Simulation summary

crystal & space group & system & functional & result \\
\hline
mercury(II) sulfide & Pnma & - & r²SCAN+D4 & magnetization M 0.00 μB per atom \\
Be₂PH & Pmc2₁ & - & r²SCAN+rVV10 & B0 80 GPa \\
kesterite CZGeS & I-4 & - & AMSET without the carriers' screening of phonons (r²SCAN's bands fitted to HSE06's, with spin-orbit coupling) & ratio of POP to total scattering rate for holes in the pristine crystal at T = 600 K 94 %; thermoelectric power factor (PF) anisotropy ratio, best/worst axis, with hole doping optimized for the best axis (AMSET, T = 600 K) 1.0; maximum p-type power factor along the best axis at 600 K from AMSET 30.0 μW/(cm K²); p-type conductivity at p = 10¹⁹ cm⁻³ and 600 K (AMSET) 25 S/cm; AMSET carrier mobility at a p-type doping level of 10¹⁹ cm⁻³ and T = 600 K 16 cm² V⁻¹ s⁻¹ \\
ReOs2GaGe4 & P-4n2 & - & HSE & computed min. direct gap 1.63 eV \\
HgSr₂As₂ & Cmc2₁ & - & r²SCAN+rVV10 & lattice contribution to the thermal conductivity along a at 300 K (Boltzmann transport, r2SCAN functional) 1.55 W m-1 K-1; phonon thermal conductivity along b at 300 K from r²SCAN Boltzmann transport calculations 0.82 W m-1 K-1; lattice thermal conductivity along the c axis at 300 K (BTE, r2SCAN) 1.14 W m-1 K-1; phonon MFP at 50% of cumulative κL at 300 K from the Boltzmann transport equation with r2SCAN 29.9 nm; direction-averaged phonon thermal conductivity of the isotopically pure crystal at 300 K from the Boltzmann transport equation with r2SCAN 1.17 W m-1 K-1; proportion of heat-carrying phonon scattering due to four-phonon interactions in an r2SCAN BTE calculation at 300 K 8.4 % \\
CsKPdC2 & P41212 & temperature: 300 & r²SCAN & lattice thermal conductivity along the c axis at 300 K (BTE, r2SCAN) 0.41 W m-1 K-1 \\
AlGa₂Fe & P-42₁m & - & r²SCAN & atomic volume 15.4 Å^3/atom \\
Pt₃MgO₆ & Cmmm & temperature: 300 & Boltzmann equation in PET-MAD, on a structure that the potential relaxed and DFT didn't & relative weight of the Wigner coherence term in κ_lat at 300 K (BTE with an ML interatomic potential) 0.72 %; τ_4ph⁻¹/τ_tot⁻¹ for heat-carrying phonons at T = 300 K (machine-learned potential, Boltzmann equation) 7.9 %; phonon mean-free-path at a normalised accumulated thermal conductivity of 0.5 at 300 K (Peierls–Boltzmann equation, ML interatomic potential) 105.3 nm; a-axis lattice thermal conductivity at 300 K (BTE, machine-learned potential) 28.33 W m-1 K-1; lattice thermal conductivity κb at 300 K from BTE calculations with an ML potential 17.54 W m-1 K-1; c-axis phonon thermal conductivity κph at T = 300 K (Boltzmann transport equation, MLFF) 36.53 W m-1 K-1 \\